Calculated properties

As measured, CdTe (cubic, F-43m) has an electron affinity of 4.28 eV. A (10-10)-oriented surface of cinnabar CdTe (13.1 Å thick) was studied in HSE06@PBE, where its EA equals 3.7 eV. A (100)-oriented slab of ordered Mg0.8Zn0.2O (~13 Å thick ({211} of the parent cubic lattice)) was studied in HSE06@PBE, where its EA equals 3.9 eV. A 2D sheet of SnPt2S6 (P-31m) (number of layers: 1) was studied in r²SCAN+D3(BJ), where its EA equals 4.4 eV. A sheet of Mo3Se5Te (Cm) (2 layers) was studied in r²SCAN+D3(BJ) (remark: doubtful), where its EA equals 3.8 eV.